Computed values

When an O atom (bonded to 1 In, 1 Ga and 2 Zn; to 1 In, 1 Ga and 1 Zn without the defect; 2.79 Å from the defect) at an O vacancy (charge +2; the missing O was bonded to 1 In, 1 Ga and 1 Zn; nearest metals In at 1.8 Å, Zn at 2.1 Å, Ga at 2.5 Å, Zn at 2.8 Å and Zn at 3.1 Å) in low-density a-InGaZnO$_4$ model with ρ = 5.24 g·cm⁻³ is calculated with DFT-r2SCAN (remark: not checked against measurements; a learned potential made the glass; includes a lasting rearrangement of the glass; without the cell's charged background, about 0.2 eV higher per unit of positive charge; with the core hole its sign may differ), the initial-state ΔBE(O 1s) vs. the O mean in the defect-free film is 0.27 eV and the initial-state O 1s core-level binding energy shift relative to the same atom in the defect-free structure is 0.51 eV. We ran DFT-r2SCAN on an O atom (neighbours Ga at 1.85 Å (which has 5 O), In at 2.05 Å (5 O), In at 2.05 Å (4 O)) in amorphous 4:1:1 indium-gallium-zinc oxide (defect-free, quenched sample 2) (remark: not checked against measurements; a learned potential made the glass) and found that its initial-state ΔBE(O 1s) vs. the O mean in the defect-free film is 0.17 eV. We ran DFT-r2SCAN on an O atom (bonded to 1 In and 3 Zn; 3.81 Å from the defect) at interstitial H (charge +1; as a hydroxyl; nearest metals Zn at 2.5 Å, Zn at 2.5 Å, Zn at 2.6 Å, Zn at 2.6 Å and Zn at 2.6 Å) in amorphous In-Zn oxide (In:Zn = 1:3) (remark: not checked against measurements; a learned potential made the glass; includes a lasting rearrangement of the glass; without the cell's charged background, about 0.2 eV higher per unit of positive charge; with the core hole its sign may differ) and found that its initial-state ΔBE(O 1s) vs. the O mean in the defect-free film is 0.00 eV and its initial-state O 1s core-level binding energy shift relative to the same atom in the defect-free structure is 0.04 eV. We ran DFT-r2SCAN on an O atom (bonded to 4 Ga; to 3 Ga without the defect; 3.77 Å from the defect) at an O vacancy holding one H (charge -1; as H on metal; the missing O was bonded to 3 Ga; nearest metals Ga at 1.7 Å, Ga at 1.9 Å, Ga at 2.2 Å, Ga at 2.7 Å and Ga at 3.2 Å) in amorphous Ga2O3 (remark: not checked against measurements; a learned potential made the glass; metals trap two of the electrons, and in HSE06 such forms are almost never as stable as charge +1; without the cell's charged background, about 0.2 eV higher per unit of positive charge; with the core hole its sign may differ) and found that its initial-state ΔBE(O 1s) vs. the O mean in the defect-free film is -0.11 eV and its initial-state O 1s core-level binding energy shift relative to the same atom in the defect-free structure is 0.06 eV.